Computed values

Formula  Space group  System  Method  Remark  Result
a-In-Hf-O (In:Hf = 5:1) containing an H_i defect  -  site average  DFT-HSE06  a learned potential made the glass; not checked against measurements; the RPA puts such levels lower in energy; some of its traps are shallow in r2SCAN, and may ionise in a larger cell  (+1/-1) level's depth below the conduction band minimum -0.67 eV; CTL (+1/-1) depth from the CBM, including any downhill hop at each charge -0.64 eV
2H-MoS2  P63/mmc  Si on S's site  DD-RSH-CAM  a charge may not be stable  (-1/-2) level's depth below the conduction band minimum 0.28 eV
N_O in a-InGaZnO4  -  O site originally coordinated by two Ga (1.88, 1.96 Å), one Zn (2.08 Å) and one In (2.28 Å)  DFT-HSE06  a learned potential made the glass; not checked against measurements, and a related check on crystals missed; a single hole may be bound too weakly; one site in one model; includes a lasting rearrangement of the glass  (+1/0) level's depth below the conduction band minimum 0.29 eV; (+1/0) level relative to the valence band maximum 2.35 eV
F_O defect in a-In-Zn-O (In/Zn = 1/5)  -  at the oxygen site with four zinc nearest neighbours at 1.93, 1.99, 2.04 and 2.07 Å prior to defect formation  DD-PBE0  a learned potential made the glass; not checked against measurements; one site in one model; one of its charges may have a lower form  (+1/-1) level's depth below the conduction band minimum -1.17 eV
F on O's site in amorphous In-Ga oxide (In:Ga = 1:1)  -  mean over 3 sites with 2 In + 1 Ga around the replaced O  DFT-HSE06  a learned potential made the glass; not checked against measurements; some sites trap no further electrons; some of its traps are shallow in r2SCAN, and may ionise in a larger cell  (+1/-1) level's depth below the conduction band minimum -0.66 eV
N on O's site in amorphous Ga-Zn oxide (Ga:Zn = 1:2)  -  mean over sites  HSE06 (relaxed in HSE06)  a learned potential made the glass; not checked against measurements, and a related check on crystals missed  (+1/0) level's depth below the conduction band minimum 1.40 eV; (0/-1) level's depth below the conduction band minimum 1.14 eV; (+1/-1) level relative to the valence band maximum 1.52 eV; (+1/0) level relative to the valence band maximum 1.40 eV; (0/-1) level relative to the valence band maximum 1.65 eV
ferroelectric LiNbO3  R3c  La on Li's site  DFT-HSE06  less sure for a partly filled d or f shell; the host's gap is unsure  (+2/+1) level's depth below the conduction band minimum 0.78 eV
a-Ga-Zn-O (Ga:Zn = 2:1) containing an O_i defect  -  at a site where it rests at charge 0 as a peroxide ion, with O bonded to Ga at 1.95 Å, Zn at 2.03 Å, Ga at 2.03 Å, and O bonded to Ga at 1.99 Å, Zn at 2.22 Å  DD-PBE0  a learned potential made the glass; not checked against measurements, and a related check on crystals missed; a single hole may be bound too weakly; one site in one model; a lower form of another sort isn't counted  (0/-1) level's depth below the conduction band minimum 1.71 eV; (0/-1) level relative to the valence band maximum 2.79 eV
O_i in a-In-Ga-Zn-O (In:Ga:Zn = 4:2:3)  -  site hosting a peroxo group at defect charge 0, one O having Zn and In neighbors at 1.91 and 2.18 Å respectively, its partner three In at 2.22, 2.28 and 2.31 Å  DFT-r2SCAN  a learned potential made the glass; not checked against measurements, and a related check on crystals missed; a single hole may be bound too weakly; one site in one model; a lower form of another sort isn't counted  (0/-1) level's depth below the conduction band minimum 0.80 eV; (0/-1) level relative to the valence band maximum 0.21 eV
romarchite (tin monoxide)  -  Si replacing O (SiO)  DFT-HSE06  an unsure finite-size correction; a charge may not be stable; this method missed its lab check  (0/-2) level's depth below the conduction band minimum 0.01 eV
H_i in a-In-Ga-Sn-O (In:Ga:Sn = 1:1:1)  -  site average  HSE06 (relaxed in HSE06)  a learned potential made the glass; not checked against measurements; the RPA puts such levels lower in energy  (+1/-1) transition level below the conduction band minimum (only hydride configurations counted for charge -1) -1.17 eV
interstitial O in amorphous In-Ga-Zn oxide (In:Ga:Zn = 10:1:1)  -  at a site where it rests at charge 0 as a peroxide ion, with O bonded to In at 2.23 Å, In at 2.25 Å, and O bonded to Zn at 1.97 Å, In at 2.26 Å, In at 2.41 Å  DFT-HSE06  a learned potential made the glass; not checked against measurements, and a related check on crystals missed; a single hole may be bound too weakly; one site in one model  (-1/-2) level's depth below the conduction band minimum 0.68 eV
N on O's site in amorphous In-Zn oxide (In:Zn = 2:1)  -  at an O site originally bonded to Zn at 1.94 Å, Zn at 2.03 Å, In at 2.19 Å, In at 2.20 Å  DFT-r2SCAN  a learned potential made the glass; not checked against measurements, and a related check on crystals missed; the RPA puts such levels lower in energy; one site in one model; in a larger cell the conduction band may take its electrons  (+1/-1) level's depth below the conduction band minimum 0.20 eV
O-site N dopant in amorphous InGaZnO (In/Ga/Zn = 1/2/1)  -  on a host O site, original nearest neighbours Ga (1.82 Å), Ga (1.87 Å) and In (2.08 Å)  DFT-r2SCAN  a learned potential made the glass; not checked against measurements, and a related check on crystals missed; a single hole may be bound too weakly; one site in one model; includes a lasting rearrangement of the glass  (+1/0) level's depth below the conduction band minimum 1.20 eV; (+1/0) level relative to the valence band maximum 0.40 eV
vacant O site in amorphous In–Ga–Zn oxide (In:Ga:Zn = 1:4:1)  -  avg. of 3 O sites, NN = 1 In + 1 Ga + 1 Zn  DFT-HSE06  a learned potential made the glass; not checked against measurements; the RPA puts such levels lower in energy; some of its traps are shallow in r2SCAN, and may ionise in a larger cell  CTL (+2/0) depth from the CBM, including any downhill hop at each charge 0.17 eV
F_O defect in a-Ga-Zn-O (Ga/Zn = 5/1)  -  site average  DFT-HSE06  a learned potential made the glass; not checked against measurements  (+1/-1) level's depth below the conduction band minimum -0.06 eV